First-principles data

Si-substituted AlN in the rocksalt structure (cation-site occupancy: 18.8% Si, 6.25% compensating vacancies), cell and ions relaxed to zero stress, single Al36Si9N48 SQS cell by DFT (LDA) (remark: the same calculation in r2SCAN+rVV10 missed its lab check) → energy relative to the wurtzite phase 224.1 meV per formula unit
B3 (zinc blende) Al0.67Sc0.33N substitutionally doped with 2.08 cation% Ti and 2.08 anion% C, cell and ions relaxed to zero stress, single Al31Sc16TiCN47 SQS cell by DFT-r2SCAN (remark: not checked against measurements) → energy relative to the wurtzite phase 106.0 meV per formula unit